Within LDA, Y6AlGaN8 (C2/m) is found to have a mean bond length between the Al site and its 6 nearest neighbours of 2.193 Å.

orthorhombic perovskite rubidium niobate (uniaxial [001] strain of +1.2%) was studied in PBEsol (remark: doubtful), where its average nearest-neighbour interatomic distance equals 2.080 Å and its shortest O–X distance (X in the first shell) equals 1.862 Å.